Ge-I, V_Ge–H_i pair, at the measured lattice, charge 0, spin 1/2, about Cs symmetry, nucleus: Ge with 4 Ge at 2.45 to 2.47 Å, 4.17 Å from the atom with the most spin, mean of 2 alike by r2SCAN on HSE06 geometries (remark: probably depends on the cell's size; sensitive to the k-mesh) => atomic spin population (Voronoi partitioning) 0.038 electrons
zinc-blende InP, Mg_In–V_P pair, charge +1, spin 1/2, about C3v symmetry, nucleus: P with 4 In at 2.52 to 2.59 Å, 2.52 Å from the atom with the most spin, mean of 6 alike by DD-PBE0 on HSE06 geometries (remark: this charge is never the stable one) => atomic spin population (Voronoi partitioning) 0.018 electrons
baddeleyite-type HfO2, Se_O, charge +1, spin 1/2, on the O site with 3 Hf at a mean 2.08 Å, about C1 symmetry, nucleus: Se with 2 O at 2.44 to 2.55 Å and 4 Hf at 2.49 to 2.91 Å, part of the defect and with the most spin by DD-PBE0 on HSE06 geometries (remark: this charge is never the stable one) => atomic spin population (Voronoi partitioning) 0.535 electrons
hafnon (HfSiO4), P_Si–Y_Hf pair, charge +1, spin 1/2, about Cs symmetry, nucleus: Si with 4 O at 1.59 to 1.69 Å, 1.69 Å from the atom with the most spin by DD-PBE0 on HSE06 geometries => atomic spin population (Voronoi partitioning) -0.015 electrons
MgO (Fm-3m), Pd_Mg, charge +1, spin 1/2, about D4h symmetry, nucleus: Pd with 6 O at 2.05 to 2.21 Å, part of the defect and with the most spin by r2SCAN on HSE06 geometries => atomic spin population (Voronoi partitioning) 0.605 electrons
4H-SiC, As_Si–Mg_Si pair, 4H polytype, charge 0, spin 1/2, on the quasi-cubic site of Si and the quasi-cubic site of Si, about C1 symmetry, nucleus: C with 4 Si at 1.88 to 1.90 Å, 2.87 Å from the atom with the most spin, the lower in isotropic coupling's size of 2 such by r2SCAN on HSE06 geometries => atomic spin population (Voronoi partitioning) 0.062 electrons
quartz (SiO2) (P3221), Mg_Si–Na_i pair, charge 0, spin 1/2, about C1 symmetry, nucleus: Si with 4 O at 1.60 to 1.64 Å, 1.64 Å from the atom with the most spin by r2SCAN on HSE06 geometries => atomic spin population (Voronoi partitioning) -0.001 electrons
HfZrO4 (Pc), Al on Zr's site next to N on O's site, polar orthorhombic phase, Hf and Zr in alternate (001) planes, charge +3, spin 1/2, on the O site with 1 Hf and 2 Zr at a mean 2.11 Å, about C1 symmetry, nucleus: Hf with 7 O at 2.06 to 2.30 Å, 3.1 Å from the atom with the most spin by HSE06 => atomic spin population (Voronoi partitioning) 0.010 electrons, Np↑ − Np↓ in the atom's PAW sphere 0.002 electrons, integrated d spin density inside the atomic PAW sphere 0.006 electrons
hexagonal La2O3, N_O–N_O pair, charge +1, spin 1/2, on the O site with 6 La at a mean 2.73 Å and the O site with 4 La at a mean 2.39 Å, about Cs symmetry, nucleus: La with 6 O at 2.33 to 2.86 Å and 2 N at 2.50 to 2.94 Å, 2.94 Å from the atom with the most spin by HSE06 (remark: this charge is never the stable one) => atomic spin population (Voronoi partitioning) 0.038 electrons, integrated s spin density inside the atomic PAW sphere 0.001 electrons, Np↑ − Np↓ in the atom's PAW sphere 0.005 electrons, integrated d spin density inside the atomic PAW sphere 0.016 electrons, atomic f spin population ρf (PAW sphere) 0.010 electrons
tetragonal rutile SnO2, N_O–Sb_Sn pair, charge +1, spin 1/2, about Cs symmetry, nucleus: Sn with 6 O at 2.05 to 2.09 Å, 4.71 Å from the atom with the most spin by PBEsol on HSE06 geometries => atomic spin population (Voronoi partitioning) -0.001 electrons
ZrSiO4 (I41/amd), F on O's site, charge 0, spin 1/2, about Cs symmetry, nucleus: Zr with 7 O at 2.06 to 2.28 Å and 1 F at 2.28 Å, 3.91 Å from the atom with the most spin by DD-PBE0 on HSE06 geometries (remark: this charge is never the stable one) => atomic spin population (Voronoi partitioning) 0.025 electrons
cubic Y2O3 (Ia-3), F_O–V_Y pair, charge -1, spin 1/2, on the Y site with 6 O at a mean 2.28 Å, about C1 symmetry, nucleus: Y with 6 O at 2.11 to 2.40 Å, 2.4 Å from the atom with the most spin by r2SCAN on HSE06 geometries (remark: this charge is never the stable one) => atomic spin population (Voronoi partitioning) -0.007 electrons
zinc-blende SiGe, Au_Si, an ordered alloy, charge 0, spin 1/2, about Cs symmetry, nucleus: Si with 4 Ge at 2.35 to 2.40 Å, 4.78 Å from the atom with the most spin by DD-PBE0 on HSE06 geometries (remark: not the lowest state that a search found; the ground state is unsure; sensitive to the k-mesh) => atomic spin population (Voronoi partitioning) -0.004 electrons
diamond cubic Si (Fd-3m), Pt_Si–Se_Si pair, charge +1, spin 1/2, about C1 symmetry, nucleus: Pt with 3 Si at 2.32 to 2.34 Å and 1 Se at 2.52 Å, part of the defect and with the most spin by HSE06 (remark: sensitive to the k-mesh) => atomic spin population (Voronoi partitioning) 0.244 electrons, integrated s spin density inside the atomic PAW sphere -0.001 electrons, Np↑ − Np↓ in the atom's PAW sphere 0.028 electrons, integrated d spin density inside the atomic PAW sphere 0.069 electrons
α-GaN, B_Ga–Fe_Ga pair, charge -1, spin 2, about C1 symmetry, nucleus: Fe with 4 N at 2.04 to 2.08 Å, part of the defect and with the most spin by DD-PBE0 on HSE06 geometries => atomic spin population (Voronoi partitioning) 3.603 electrons
α-Al2O3 (R-3c), Ca_Al–Zr_Al pair, charge -1, spin 1/2, about C3 symmetry, nucleus: Zr with 6 O at 2.07 to 2.14 Å, part of the defect and with the most spin by PBEsol on HSE06 geometries => atomic spin population (Voronoi partitioning) 0.611 electrons